First-principles data

## HfTiMnFe [P4mm]
DFT (r2SCAN) results
per-atom electron population of the occupied Hf(5d) states: 3.2
Hf 5d-band center vs. EF (occupied states): -2.20 eV
per-atom electron population of the occupied Ti(3d) states: 2.9
Ti 3d-band center vs. EF (occupied states): -1.75 eV
per-atom electron population of the occupied Mn(3d) states: 5.7
Mn 3d-band center vs. EF (occupied states): -2.43 eV

## Y2Ge5 [Pmmn]
DFT (r2SCAN) results
per-atom electron population of the occupied Y(4d) states: 2.2
Y 4d-band center vs. EF (occupied states): -2.47 eV
per-atom electron population of the occupied Ge(4s) states: 1.4
Ge 4s-band center vs. EF (occupied states): -8.24 eV
per-atom electron population of the occupied Ge(4p) states: 2.7
Ge 4p-band center vs. EF (occupied states): -2.80 eV

## La2GaSe [Cmcm]
r²SCAN+rVV10 results
per-atom electron population of the occupied Ga(4p) states: 2.2
Ga 4p-band center vs. EF (occupied states): -1.40 eV
per-atom electron population of the occupied Se(4p) states: 4.5
Se 4p-band center vs. EF (occupied states): -4.26 eV

## CsLiMnS2 [I-4m2]
DFT (r2SCAN) results
per-atom electron population of the occupied Cs(5p) states: 6.0
normalized first moment of the occupied Cs 5p projected density of states about the VBM: -8.47 eV
per-atom electron population of the occupied Mn(3d) states: 5.4
normalized first moment of the occupied Mn 3d projected density of states about the VBM: -2.35 eV
per-atom electron population of the occupied S(3p) states: 5.2
normalized first moment of the occupied S 3p projected density of states about the VBM: -2.32 eV

## NaLaRhH5 [P4/nmm]
DFT (r2SCAN) results
per-atom electron population of the occupied H(1s) states: 1.2
normalized first moment of the occupied H 1s projected density of states about the VBM: -4.78 eV

## Ag4MgMo2Te8O24 [P1]
r²SCAN+U results
per-atom electron population of the occupied Te(5p) states: 1.9
normalized first moment of the occupied Te 5p projected density of states about the VBM: -5.15 eV
per-atom electron population of the occupied O(2p) states: 5.0
normalized first moment of the occupied O 2p projected density of states about the VBM: -3.72 eV

## Na4Ce3PaTe8 [R-3m]
r²SCAN+rVV10 results
per-atom electron population of the occupied Te(5s) states: 1.7
Te 5s-band center vs. EF (occupied states): -11.53 eV
per-atom electron population of the occupied Te(5p) states: 4.7
Te 5p-band center vs. EF (occupied states): -3.13 eV

## Rh5CuGa4 [P4/mmm]
DFT (r2SCAN) results
per-atom electron population of the occupied Rh(4d) states: 8.4
Rh 4d-band center vs. EF (occupied states): -2.81 eV
per-atom electron population of the occupied Cu(3d) states: 9.7
Cu 3d-band center vs. EF (occupied states): -2.23 eV
per-atom electron population of the occupied Ga(4s) states: 1.0
Ga 4s-band center vs. EF (occupied states): -7.97 eV